DFT results

crystal & space group & system & theory & remark & result \\
\hline
ScTeBr & C2/m & - & MACE-MPA-0+D3(BJ) (machine-learned potential) & - & cell volume per atom 34.4 Å³ per atom \\
LiCuGa₂Se₄ & I-4 & - & vdW-DF & - & C13 30.58 GPa; C33 53.57 GPa; C44 25.19 GPa; VRH Poisson's ratio 0.292; longitudinal wave velocity of the polycrystalline aggregate 3.772 km s⁻¹; S-wave velocity of the polycrystalline material 2.045 km s⁻¹ \\
HfZnIn₂ & C2/m & - & WC & - & near-Fermi-level density of states (DOS, window half-width ≈ 0.4 eV) 0.337 states/eV per atom \\
MgHgZnS₃ & P3m1 & - & DFT-LDA & - & cell volume per atom 21.6 Å³ per atom \\
Sr₃Ti₂HfO₉ & P-3m1 & - & MACE-MPA-0 (machine-learned potential) & - & cell volume per atom 12.9 Å³ per atom \\
Zr₅V & C2/m & - & GGA-PBEsol & without LO-TO splitting & highest-frequency Γ mode without LO–TO splitting 202 1/cm \\
MoB3 & R-3m & +0.8% biaxial strain in the (0001) plane & r²SCAN & - & near-Fermi-level density of states (DOS, window half-width ≈ 0.2 eV) 0.114 states/eV per atom; E_strained − E_unstrained 2.234 meV per atom; average of the two in-plane principal stresses (tension taken as positive) 4.828 GPa \\
Zr4Si2CN & P-3m1 & - & PET-OMat-S (machine-learned potential) & - & modulus of rigidity (Hill average) 73.35 GPa; VRH Young's modulus 188.9 GPa; C11 220.7 GPa; C12 101.1 GPa; C13 110.6 GPa; C33 252.5 GPa \\